First-principles data

* Ca2MgNBi (space group P4/mmm): PET-OMAD-S (machine-learned potential) bulk modulus B0 63 GPa
* CaCo2GeP (space group I4mm): GGA-PBEsol bulk modulus B0 117 GPa
* HfTi3Sn8 (space group P422): PET-OMat-S (machine-learned potential) bulk modulus B0 59 GPa
* SnPbInI7 (space group Cm): GGA-PBEsol bulk modulus B0 13 GPa
* PbGe4S2Se3 (space group R3m): PET-OMat-S (machine-learned potential) bulk modulus B0 35 GPa
* TiWCoCu (space group Pmmm): HSE bulk modulus B0 214 GPa
* LaYLuAlO6 (space group R3): GGA-PBEsol bulk modulus B0 158 GPa
* InAs (space group P4_2/mnm): GGA-PBEsol bulk modulus B0 51 GPa [measured: InAs (cubic, F-43m): bulk modulus = 58 GPa]
* Al5P3Sb2 (space group I-4m2): r²SCAN bulk modulus B0 74 GPa
* Sr3InO (space group Pm-3m): BEEF-vdW bulk modulus B0 36 GPa
* cubic TiS2 (space group Fd-3m): GGA-PBEsol bulk modulus B0 53 GPa [measured: TiS2 (P-3m1): bulk modulus = 45.9 GPa]
* Y4MgZn (space group P4/mmm): SevenNet-0 (machine-learned potential) bulk modulus B0 49 GPa
* CaPbCdO2ICl (space group Cm): MACE-MPA-0+D3(BJ) (machine-learned potential) bulk modulus B0 42 GPa
* Sc3Zr (space group P4/mmm): r²SCAN bulk modulus B0 61 GPa
* Rb2MgCdAs2 (space group P-4m2): PET-MAD-S 1.6 (machine-learned potential) bulk modulus B0 26 GPa
* MgRuNi2C (space group P4/mmm): GGA-PBEsol bulk modulus B0 211 GPa
* K2GaO2F (space group P-3m1): PET-OMat-S (machine-learned potential) bulk modulus B0 77 GPa
* MgY2GeO6 (space group R-3): PET-OMat-S (machine-learned potential) bulk modulus B0 123 GPa
* Ga3AlP2N2 (space group Amm2): GGA-PBEsol bulk modulus B0 120 GPa
* GeSi3C3Sn (space group Pm): GGA-PBEsol bulk modulus B0 144 GPa
* CdGaAsSe (space group R3m): GGA-PBEsol bulk modulus B0 60 GPa
* Cs2ZnCl4 (space group I4/mmm): HSE bulk modulus B0 16 GPa
* KGaC2O6 (space group R-3): GGA-PBEsol bulk modulus B0 62 GPa
* Ta3NbAs4S4 (space group Pm): MACE-MPA-0 (machine-learned potential) bulk modulus B0 118 GPa
* Ca3MgTe4 (space group P-43m): PET-OMat-S (machine-learned potential) bulk modulus B0 27 GPa
* Ba2Au (space group Fm-3m): SevenNet-0 (machine-learned potential) bulk modulus B0 15 GPa
* RbWF6 (space group R-3): GGA-PBEsol bulk modulus B0 10 GPa
* LiK2BiCl6 (space group R3): GGA-PBEsol bulk modulus B0 20 GPa
* Ga4AlAs2Sb3 (space group Imm2): PET-OMat-S (machine-learned potential) bulk modulus B0 50 GPa
* Sb2N4Se3S (space group Cm): rVV10 bulk modulus B0 16 GPa
* InGa2Sb3 (space group Cmc2_1): GGA-PBEsol bulk modulus B0 48 GPa
* CdGa2GeAs4 (space group I-42m): GGA-PBEsol bulk modulus B0 64 GPa